DFT results

r2SCAN+rVV10 gives LiAlTe2 (space group I-42d, No. 122) a largest coupling of a longitudinal thickness vibration of 0.1 %, a largest longitudinal piezoelectric strain coefficient of 2.0 pC/N, a largest longitudinal piezoelectric stress coefficient of 0.07 C/m², a largest transverse coefficient e31,f of a clamped film of 0.09 C/m², a largest longitudinal piezoelectric voltage coefficient of 30.0 mV m/N and a largest harvesting figure e31,f²/ε of 0.1 GPa. DFT (r2SCAN) gives Li4Al3Ge3O12I sodalite a largest coupling of a longitudinal thickness vibration of 0.7 %, a largest longitudinal piezoelectric strain coefficient of 2.4 pC/N, a largest longitudinal piezoelectric stress coefficient of 0.19 C/m², a largest transverse coefficient e31,f of a clamped film of 0.17 C/m², a largest longitudinal piezoelectric voltage coefficient of 49.6 mV m/N and a largest harvesting figure e31,f²/ε of 0.6 GPa. DFT (r2SCAN) predicts that BiGaO3 (space group R3c, No. 161) has a largest coupling of a longitudinal thickness vibration of 39.6 %, a largest longitudinal piezoelectric strain coefficient of 188.9 pC/N, a largest longitudinal piezoelectric stress coefficient of 5.13 C/m², a largest transverse coefficient e31,f of a clamped film of 9.03 C/m², a largest longitudinal piezoelectric voltage coefficient of 150.2 mV m/N and a largest harvesting figure e31,f²/ε of 95.9 GPa. DFT (r2SCAN) predicts that Li2SrSnS4 (space group I-42m, No. 121) has a largest coupling of a longitudinal thickness vibration of 2.3 %, a largest longitudinal piezoelectric strain coefficient of 8.2 pC/N, a largest longitudinal piezoelectric stress coefficient of 0.38 C/m², a largest longitudinal piezoelectric voltage coefficient of 88.0 mV m/N, a hydrostatic piezoelectric coefficient of 0.0 pC/N and a largest piezoelectric shear coefficient of 25.5 pC/N. DFT (r2SCAN) gives RbNaSiO3 (space group Pc) a largest coupling of a longitudinal thickness vibration of 2.9 %, a largest longitudinal piezoelectric strain coefficient of 16.0 pC/N, a largest longitudinal piezoelectric stress coefficient of 0.45 C/m², a largest transverse coefficient e31,f of a clamped film of 0.72 C/m², a largest longitudinal piezoelectric voltage coefficient of 224.2 mV m/N and a largest harvesting figure e31,f²/ε of 7.5 GPa. r2SCAN+rVV10 predicts that NaSnBr3 (space group P31c, No. 159) has a largest coupling of a longitudinal thickness vibration of 34.9 %, a largest longitudinal piezoelectric stress coefficient of 2.12 C/m², a largest transverse coefficient e31,f of a clamped film of 0.85 C/m², a largest harvesting figure e31,f²/ε of 1.8 GPa, a hydrostatic piezoelectric coefficient of 102.6 pC/N and a least principal strain coefficient in a field along the polar axis of 8.1 pC/N. DFT (r2SCAN) gives LiTaO2 (space group R3m) a largest coupling of a longitudinal thickness vibration of 2.5 %, a largest longitudinal piezoelectric strain coefficient of 12.9 pC/N, a largest longitudinal piezoelectric stress coefficient of 0.95 C/m², a largest transverse coefficient e31,f of a clamped film of 1.44 C/m², a largest longitudinal piezoelectric voltage coefficient of 92.7 mV m/N and a largest harvesting figure e31,f²/ε of 13.8 GPa. r2SCAN+rVV10 gives LiY3SiSe6S (space group P2_1, No. 4) a largest coupling of a longitudinal thickness vibration of 22.5 %, a largest longitudinal piezoelectric strain coefficient of 56.4 pC/N, a largest longitudinal piezoelectric stress coefficient of 1.98 C/m², a largest transverse coefficient e31,f of a clamped film of 1.79 C/m², a largest longitudinal piezoelectric voltage coefficient of 181.2 mV m/N and a largest harvesting figure e31,f²/ε of 13.7 GPa. DFT (r2SCAN) predicts that CsClO3 (space group R3m, No. 160) has a largest coupling of a longitudinal thickness vibration of 1.5 %, a largest longitudinal piezoelectric strain coefficient of 6.3 pC/N, a largest longitudinal piezoelectric stress coefficient of 0.14 C/m², a largest transverse coefficient e31,f of a clamped film of 0.07 C/m², a largest longitudinal piezoelectric voltage coefficient of 133.0 mV m/N and a largest harvesting figure e31,f²/ε of 0.1 GPa. DFT (r2SCAN) gives ordered Zr0.5Ti0.5O2 (space group Cmm2, No. 35) a largest coupling of a longitudinal thickness vibration of 10.6 %, a largest longitudinal piezoelectric strain coefficient of 14.7 pC/N, a largest longitudinal piezoelectric stress coefficient of 3.16 C/m², a largest transverse coefficient e31,f of a clamped film of 2.32 C/m², a largest longitudinal piezoelectric voltage coefficient of 41.5 mV m/N and a largest harvesting figure e31,f²/ε of 19.5 GPa. DFT (r2SCAN) gives NaMgSeCl (space group Pmc2_1, No. 26) a largest coupling of a longitudinal thickness vibration of 8.4 %, a largest longitudinal piezoelectric strain coefficient of 23.4 pC/N, a largest longitudinal piezoelectric stress coefficient of 0.44 C/m², a largest transverse coefficient e31,f of a clamped film of 0.46 C/m², a largest longitudinal piezoelectric voltage coefficient of 368.0 mV m/N and a largest harvesting figure e31,f²/ε of 4.1 GPa. DFT (r2SCAN) predicts that Li2BeCl4 (space group I-42m) has a largest coupling of a longitudinal thickness vibration of 1.6 %, a largest longitudinal piezoelectric strain coefficient of 7.1 pC/N, a largest longitudinal piezoelectric stress coefficient of 0.15 C/m², a largest transverse coefficient e31,f of a clamped film of 0.16 C/m², a largest longitudinal piezoelectric voltage coefficient of 174.0 mV m/N and a largest harvesting figure e31,f²/ε of 0.6 GPa. r2SCAN+rVV10 predicts that Na2BiCuBr6 (space group R3) has a largest coupling of a longitudinal thickness vibration of 2.9 %, a largest longitudinal piezoelectric strain coefficient of 15.6 pC/N, a largest longitudinal piezoelectric stress coefficient of 0.20 C/m², a largest longitudinal piezoelectric voltage coefficient of 239.0 mV m/N, a hydrostatic piezoelectric coefficient of 4.4 pC/N and a largest piezoelectric shear coefficient of 19.1 pC/N. r2SCAN+rVV10 gives Cs2NbSCl5 (space group I4mm, No. 107) a largest coupling of a longitudinal thickness vibration of 0.1 %, a largest longitudinal piezoelectric strain coefficient of 1.3 pC/N, a largest longitudinal piezoelectric stress coefficient of 0.03 C/m², a largest transverse coefficient e31,f of a clamped film of 0.02 C/m², a largest longitudinal piezoelectric voltage coefficient of 24.7 mV m/N and a largest harvesting figure e31,f²/ε of 0.0 GPa. DFT (r2SCAN) gives Sn3(PO4)F3 (space group R3, No. 146) a largest coupling of a longitudinal thickness vibration of 21.2 %, a largest longitudinal piezoelectric strain coefficient of 40.9 pC/N, a largest longitudinal piezoelectric stress coefficient of 1.19 C/m², a largest transverse coefficient e31,f of a clamped film of 0.87 C/m², a largest longitudinal piezoelectric voltage coefficient of 220.3 mV m/N and a largest harvesting figure e31,f²/ε of 4.0 GPa. DFT (r2SCAN) gives CaAl2S4 (space group I-4, No. 82) a largest coupling of a longitudinal thickness vibration of 10.4 %, a largest longitudinal piezoelectric strain coefficient of 30.9 pC/N, a largest longitudinal piezoelectric stress coefficient of 0.73 C/m², a largest transverse coefficient e31,f of a clamped film of 1.45 C/m², a largest longitudinal piezoelectric voltage coefficient of 257.4 mV m/N and a largest harvesting figure e31,f²/ε of 19.4 GPa.